Calculated properties

When Ruddlesden-Popper Sr5Ti4O13 with 1 Ti replaced by Sn per 2 formula units (C2 crystal, free of mechanical stress) is calculated with r2SCAN+rVV10 (remark: not checked against measurements), the effective coordination number (ECN) of titanium is 6, the largest Ti displacement magnitude u_max from ideal positions is 0.11 Å, the average Sn–ligand bond length is 2.035 Å, the shortest bond distance involving tin is 2.033 Å, the effective coordination number (ECN) of tin is 6 and the largest Sn displacement magnitude u_max from ideal positions is 0.01 Å.
We ran r2SCAN+rVV10 on a perovskite (BaTiO3)_8 cell with 1 O missing and Mg occupying 1 of the Ti positions (most stable ordering identified (Cm), optimized at zero stress) (remark: not checked against measurements) and found that its effective coordination number (ECN) of titanium is 5.2, its largest Ti displacement magnitude u_max from ideal positions is 0.19 Å, its average Mg–ligand bond length is 2.043 Å, its shortest bond distance involving magnesium is 1.954 Å, its effective coordination number (ECN) of magnesium is 4.9 and its largest Mg displacement magnitude u_max from ideal positions is 0.16 Å.